First-principles data

compound, symmetry, functional, NN Co–S separation [Å], NN Mn–S separation [Å], NN Fr–S separation [Å]
Fr2CoMnS4, Fddd, r²SCAN+rVV10, 2.20, 2.23, 3.57